Computed values

Task: estimate the vdW-DF-cx result for Zr<sub>4</sub>LiC<sub>2</sub>Bi (P-6m2, hexagonal).
Answer: electronic density of states near the Fermi level (within about 0.2 eV) 0.583 states/eV per atom